First-principles data

According to PBE, NaLi2Co3O6 (sodium lithium cobalt oxide) in C2/m has an energy of mixing from LiCoO2 and NaCoO2 in the R-3m structure of 20.81 meV/atom.